Computed values

2H-phase MoSe₂ (P63/mmc) with 12.5% substitution of Nb for Mo (dopant density 2.0×10²¹ cm⁻³), periodically doped bulk layered solid, neutral dopants, cell held at the pristine r2SCAN+rVV10 size and shape, no spin-orbit interaction
functional: TASK on r2SCAN+rVV10 geometries
remark: not checked against measurements
doped-to-undoped band velocity ratio at the Fermi surface, corrected for supercell band folding: 0.97
unfolded-band spectral weight at k_F: 88 %
relative Nb weight in the band's Fermi-surface states: 7.2 %
fraction of the band on the replaced host atom prior to doping, at the Fermi surface: 9.5 %

Bi-doped Si₃Ge (P-4m2, 2.08% of Si sites substituted, 7.5×10²⁰ cm⁻³), ordered alloy, periodic array of neutral dopants, site beside 2 Si and 2 Ge, at the undoped r2SCAN lattice, site symmetry mm2, no spin-orbit coupling
functional: LAK on r2SCAN geometries
remark: not checked against measurements; another form is close in energy, and other methods may prefer it
doped-to-undoped band velocity ratio at the Fermi surface, corrected for supercell band folding: 0.98
unfolded-band spectral weight at k_F: 82 %
relative Bi weight in the band's Fermi-surface states: 8.3 %
fraction of the band on the replaced host atom prior to doping, at the Fermi surface: 1.5 %

bulk SiGe (F-43m) in which 3.12% of the silicon sites are occupied by lead (impurity density 7.3×10²⁰ cm⁻³), long-range-ordered alloy, regularly spaced neutral dopants, constrained to the pristine r2SCAN cell, no SO coupling
functional: r²SCAN
remark: not checked against measurements
doped-to-undoped conduction band velocity ratio at the filling level for one electron per dopant, corrected for supercell band folding: 1
unfolded conduction-band spectral weight at the Fermi level expected for one electron per dopant: 93 %
Pb character of the conduction band at the Fermi level corresponding to one electron per dopant: 2.0 %
conduction-band character from the original atom on the dopant site before substitution, at the one-electron-per-dopant Fermi level: 1.5 %

4H-SiC (P63mc) doped with tin to 3.0×10²¹ cm⁻³ (6.25% of the carbon sites), periodic neutral impurity centers of 3m symmetry, hexagonal site with a first shell of 4 Si, pristine r2SCAN lattice vectors, non-SOC calculation
functional: LAK on r2SCAN geometries
remark: not checked against measurements; another form is close in energy, and other methods may prefer it; the doped cell is a semimetal
doped-to-undoped conduction band velocity ratio at the filling level for one electron per dopant, corrected for supercell band folding: 0.94
unfolded conduction-band spectral weight at the Fermi level expected for one electron per dopant: 75 %
Sn character of the conduction band at the Fermi level corresponding to one electron per dopant: 5.4 %
conduction-band character from the original atom on the dopant site before substitution, at the one-electron-per-dopant Fermi level: 1.4 %

In-doped SiGe (F-43m, 6.25% of Si sites substituted, 1.5×10²¹ cm⁻³), long-range-ordered alloy, regularly spaced neutral dopants, constrained to the pristine r2SCAN cell, no SO coupling
functional: r²SCAN
remark: not checked against measurements; the mass is rough, as the band is strongly mixed
doped-to-undoped band velocity ratio at the Fermi surface, corrected for supercell band folding: 0.97

bulk InAs (F-43m) in which 3.7% of the arsenic sites are occupied by carbon (impurity density 6.6×10²⁰ cm⁻³), neutral dopants in a periodic supercell, lattice constants fixed at the undoped r2SCAN+rVV10 values, without SOC
functional: HSE06 on r2SCAN geometries
remark: not checked against measurements
doped-to-undoped band velocity ratio at the Fermi surface, corrected for supercell band folding: 0.98
unfolded-band spectral weight at k_F: 98 %
relative C weight in the band's Fermi-surface states: 2.0 %
fraction of the band on the replaced host atom prior to doping, at the Fermi surface: 2.7 %

InGaZnO₄ (space group R3m) with 6.25% Sb substitution on the Ga sublattice (7.7×10²⁰ cm⁻³), Ga and Zn on separate crystal planes, periodically arranged neutral dopants, cell fixed to the undoped r2SCAN one, spin-orbit interaction omitted
functional: LAK on r2SCAN geometries
remark: not checked against measurements
doped-to-undoped conduction band velocity ratio at the filling level for one electron per dopant, corrected for supercell band folding: 0.90
unfolded conduction-band spectral weight at the Fermi level expected for one electron per dopant: 77 %
Sb character of the conduction band at the Fermi level corresponding to one electron per dopant: 4.0 %
conduction-band character from the original atom on the dopant site before substitution, at the one-electron-per-dopant Fermi level: 1.0 %

bulk InAs (F-43m) in which 1.56% of the indium sites are occupied by zinc (impurity density 2.8×10²⁰ cm⁻³), neutral dopants in a periodic supercell, lattice constants fixed at the undoped r2SCAN+rVV10 values, without SOC
functional: LAK on r2SCAN geometries
remark: not checked against measurements
doped-to-undoped band velocity ratio at the Fermi surface, corrected for supercell band folding: 0.98
unfolded-band spectral weight at k_F: 98 %
relative Zn weight in the band's Fermi-surface states: 1.0 %
fraction of the band on the replaced host atom prior to doping, at the Fermi surface: 0.4 %

β-Ga₂O₃ (C2/m) with substitutional I_O at a concentration of 1.6×10²¹ cm⁻³ (2.78% of O sites), periodic array of neutral dopants, site beside 3 Ga (1 of them tetrahedral), at the undoped r2SCAN lattice, no spin-orbit coupling
functional: TASK on r2SCAN geometries
remark: not checked against measurements; forms that distort the whole host were lower
doped-to-undoped band velocity ratio at the Fermi surface, corrected for supercell band folding: 1
unfolded-band spectral weight at k_F: 87 %
relative I weight in the band's Fermi-surface states: 1.6 %
fraction of the band on the replaced host atom prior to doping, at the Fermi surface: 1.4 %

heavily calcium-doped ZnO (P63mc, 2.78% of the zinc replaced, 1.2×10²¹ dopant atoms/cm³), periodically repeated neutral dopants, lattice constants fixed at the undoped r2SCAN values, no SOC
functional: LAK on r2SCAN geometries
remark: not checked against measurements
doped-to-undoped conduction band velocity ratio at the filling level for one electron per dopant, corrected for supercell band folding: 1
unfolded conduction-band spectral weight at the Fermi level expected for one electron per dopant: 97 %
Ca character of the conduction band at the Fermi level corresponding to one electron per dopant: 0.4 %
conduction-band character from the original atom on the dopant site before substitution, at the one-electron-per-dopant Fermi level: 1.2 %

ZnO (P63mc) with B on 6.25% of the Zn sites (2.6×10²¹ cm⁻³), periodic array of neutral dopants, at the undoped r2SCAN lattice, no spin-orbit coupling
functional: LAK on r2SCAN geometries
remark: not checked against measurements; the mass is rough, as the band is strongly mixed
doped-to-undoped band velocity ratio at the Fermi surface, corrected for supercell band folding: 0.84

2H-MoS₂ (P63/mmc) with a substitutional Nb_Mo density of 7.7×10²⁰ cm⁻³ (4.17% of the Mo sublattice), periodically doped bulk layered solid, neutral dopants, cell held at the pristine r2SCAN+rVV10 size and shape, no spin-orbit interaction
functional: r2SCAN on r2SCAN+rVV10 geometries
remark: not checked against measurements
doped-to-undoped band velocity ratio at the Fermi surface, corrected for supercell band folding: 0.97
unfolded-band spectral weight at k_F: 89 %
relative Nb weight in the band's Fermi-surface states: 5.3 %
fraction of the band on the replaced host atom prior to doping, at the Fermi surface: 2.9 %

Si:Bi (Fd-3m, [Bi] = 3.9×10²⁰ cm⁻³, 0.781% of Si sites), periodically repeated neutral dopants, lattice constants fixed at the undoped r2SCAN values, no SOC
functional: TASK on r2SCAN geometries
remark: not checked against measurements
doped-to-undoped band velocity ratio at the Fermi surface, corrected for supercell band folding: 0.99
unfolded-band spectral weight at k_F: 78 %
relative Bi weight in the band's Fermi-surface states: 5.8 %
fraction of the band on the replaced host atom prior to doping, at the Fermi surface: 0.8 %

F-43m 3C-SiC with Bi impurities filling 3.7% of the C sites (N_Bi = 1.8×10²¹ cm⁻³), periodically repeated neutral dopants, lattice constants fixed at the undoped r2SCAN values, no SOC
functional: r²SCAN
remark: not checked against measurements
doped-to-undoped band velocity ratio at the Fermi surface, corrected for supercell band folding: 1.02
unfolded-band spectral weight at k_F: 73 %
relative Bi weight in the band's Fermi-surface states: 5.2 %
fraction of the band on the replaced host atom prior to doping, at the Fermi surface: 1.1 %

InGaZnO₄:La (R3m, 25% substitution on the In site, [La] = 3.1×10²¹ cm⁻³), Ga and Zn on separate crystal planes, periodically arranged neutral dopants, cell fixed to the undoped r2SCAN one, spin-orbit interaction omitted
functional: HSE06 on r2SCAN geometries
remark: not checked against measurements
doped-to-undoped conduction band velocity ratio at the filling level for one electron per dopant, corrected for supercell band folding: 1.03
unfolded conduction-band spectral weight at the Fermi level expected for one electron per dopant: 89 %
La character of the conduction band at the Fermi level corresponding to one electron per dopant: 0.8 %
conduction-band character from the original atom on the dopant site before substitution, at the one-electron-per-dopant Fermi level: 5.7 %

GaN (P63mc) with Ge on 2.78% of the N sites (1.2×10²¹ cm⁻³), periodic array of neutral dopants, at the undoped r2SCAN lattice, no spin-orbit coupling
functional: HSE06 on r2SCAN geometries
remark: not checked against measurements
band velocity relative to the undoped band's (corrected for the array's band folding, valence band, at the level that one hole per dopant would reach): 0.96
unfolded valence-band spectral weight retained at the filling level for one hole per dopant atom: 70 %
share of the band on Ge (valence band, at the level that one hole per dopant would reach): 0.3 %
share of the band on the replaced atom before doping (valence band, at the level that one hole per dopant would reach): 2.1 %

InGaZnO₄:Zr (R3m, 25% substitution on the Ga site, [Zr] = 3.1×10²¹ cm⁻³), Ga and Zn on separate crystal planes, periodically arranged neutral dopants, cell fixed to the undoped r2SCAN one, spin-orbit interaction omitted
functional: r²SCAN
remark: not checked against measurements
doped-to-undoped band velocity ratio at the Fermi surface, corrected for supercell band folding: 1.03
unfolded-band spectral weight at k_F: 90 %
relative Zr weight in the band's Fermi-surface states: 1.7 %
fraction of the band on the replaced host atom prior to doping, at the Fermi surface: 4.3 %

Si (Fd-3m) with Sn on 0.463% of the Si sites (2.3×10²⁰ cm⁻³), periodic array of neutral dopants, at the undoped r2SCAN lattice, no spin-orbit coupling
functional: r²SCAN
remark: not checked against measurements
doped-to-undoped conduction band velocity ratio at the filling level for one electron per dopant, corrected for supercell band folding: 0.99
unfolded conduction-band spectral weight at the Fermi level expected for one electron per dopant: 99 %
Sn character of the conduction band at the Fermi level corresponding to one electron per dopant: 0.7 %
conduction-band character from the original atom on the dopant site before substitution, at the one-electron-per-dopant Fermi level: 0.5 %

4H-SiC (P63mc) doped with arsenic to 3.0×10²¹ cm⁻³ (6.25% of the silicon sites), neutral impurity under periodic boundary conditions, cubic-like (k) site surrounded by 4 C, site-symmetry group 3m, cell held at the undoped r2SCAN lattice, without spin-orbit coupling
functional: r²SCAN
remark: not checked against measurements; another form is close in energy, and other methods may prefer it
doped-to-undoped band velocity ratio at the Fermi surface, corrected for supercell band folding: 0.98
unfolded-band spectral weight at k_F: 85 %
relative As weight in the band's Fermi-surface states: 18 %
fraction of the band on the replaced host atom prior to doping, at the Fermi surface: 4.5 %

P-4m2 phase of Si₃Ge in which tellurium substitutes for 12.5% of the germanium atoms (1.5×10²¹ dopants per cm³), long-range-ordered alloy, regularly spaced neutral dopants, constrained to the pristine r2SCAN cell, no SO coupling
functional: r²SCAN
remark: not checked against measurements
doped-to-undoped band velocity ratio at the Fermi surface, corrected for supercell band folding: 0.93
unfolded-band spectral weight at k_F: 73 %
relative Te weight in the band's Fermi-surface states: 14 %
fraction of the band on the replaced host atom prior to doping, at the Fermi surface: 4.3 %

F-43m 3C-SiC with As impurities filling 3.12% of the Si sites (N_As = 1.5×10²¹ cm⁻³), periodically repeated neutral dopants, lattice constants fixed at the undoped r2SCAN values, no SOC
functional: TASK on r2SCAN geometries
remark: not checked against measurements
doped-to-undoped band velocity ratio at the Fermi surface, corrected for supercell band folding: 0.99
unfolded-band spectral weight at k_F: 99 %
relative As weight in the band's Fermi-surface states: 4.7 %
fraction of the band on the replaced host atom prior to doping, at the Fermi surface: 2.3 %

Sb-doped Si₃Ge (P-4m2, 6.25% of Ge sites substituted, 7.5×10²⁰ cm⁻³), long-range-ordered alloy, regularly spaced neutral dopants, constrained to the pristine r2SCAN cell, no SO coupling
functional: TASK on r2SCAN geometries
remark: not checked against measurements
doped-to-undoped band velocity ratio at the Fermi surface, corrected for supercell band folding: 1
unfolded-band spectral weight at k_F: 98 %
relative Sb weight in the band's Fermi-surface states: 4.2 %
fraction of the band on the replaced host atom prior to doping, at the Fermi surface: 1.6 %

Ge:Tl (Fd-3m, [Tl] = 3.4×10²⁰ cm⁻³, 0.781% of Ge sites), regularly spaced neutral dopants, constrained to the pristine r2SCAN cell, no SO coupling, CBM assigned to the L point
functional: TASK on r2SCAN geometries
remark: not checked against measurements
doped-to-undoped band velocity ratio at the Fermi surface, corrected for supercell band folding: 0.96
unfolded-band spectral weight at k_F: 83 %
relative Tl weight in the band's Fermi-surface states: 4.3 %
fraction of the band on the replaced host atom prior to doping, at the Fermi surface: 0.8 %

InP (F-43m) with Ge on 1.56% of the P sites (3.1×10²⁰ cm⁻³), periodic array of neutral dopants, at the undoped r2SCAN+rVV10 lattice, no spin-orbit coupling
functional: TASK on r2SCAN geometries
remark: not checked against measurements; its carriers are neither clearly free nor bound
band velocity relative to the undoped band's (corrected for the array's band folding, valence band, at the level that one hole per dopant would reach): 0.84
unfolded valence-band spectral weight retained at the filling level for one hole per dopant atom: 63 %
share of the band on Ge (valence band, at the level that one hole per dopant would reach): 12 %
share of the band on the replaced atom before doping (valence band, at the level that one hole per dopant would reach): 1.2 %